TiTaPd6 in P63/mmc, hexagonal by r²SCAN → volume 15 Å³ per atom
LiV4Zn3 in C2/m, monoclinic by r²SCAN → shear modulus 52 GPa, Young's modulus 136 GPa
Rb2Zr9N9 in P4/nmm, tetragonal by r2SCAN+rVV10 → calculated band gap 0.0 eV
AlSiCN in P3m1, trigonal by RPA on RPBE's orbitals, for r2SCAN's lowest face → surface energy by the RPA 2.72 J/m²